Simulation summary

CH₃CHCH(ads) → CH₃CCH(ads) + H(ads) on Si-terminated RhSi(011) (MnP type, axes b < a < c) was studied in rev-vdW-DF2 (remark: this method missed its lab check), where its intrinsic activation energy of the surface step, from the adsorbed reactant equals 1.03 eV.
Within rev-vdW-DF2//r2SCAN+rVV10, the reaction Ru(PhEt)(Et-chd) → Ru(PhEt)* + Et-chd (Ru(PhEt)(Et-chd) = (1-ethyl-1,4-cyclohexadiene)(ethylbenzene)ruthenium) on amorphous TiO2 with 4.1 OH per nm² (1.46 nm² cell) (remark: r2SCAN+rVV10 missed its lab check on barriers; a higher saddle may lie on the way; a lower path may exist; its electronic state is in doubt; may be too low, as electrons probably enter the slab's coarsely sampled conduction band; one patch of a glass that a learned potential made) is found to have a transition-state level, with the zero of energy at the separated reactants of 0.05 eV.
Bᵢ in zinc-blende silicon carbide was studied in DD-RSH-CAM, where its dNN(B–C) at q = +2 equals 1.65 Å and its dNN(B–C) at q = +1 equals 1.69 Å.
Within transition-state theory with Eckart tunneling on PBE0-D3(BJ)//ωB97X-D3(BJ), the gas-phase ligand exchange TiCpCl3 + Al(CH3)3 → Ti(CH3)CpCl2 + Al(CH3)2Cl (remark: not checked against measurements; overstated, as the saddle lies below the reactants) is found to have a log10 rate constant (cm3 molecule-1 s-1, 100 °C, high-P limit) of -17.5, a log10 rate constant (cm3 molecule-1 s-1, 200 °C, high-P limit) of -17.4, a log10 rate constant (cm3 molecule-1 s-1, 300 °C, high-P limit) of -17.2 and a log10 rate constant (cm3 molecule-1 s-1, 400 °C, high-P limit) of -17.1.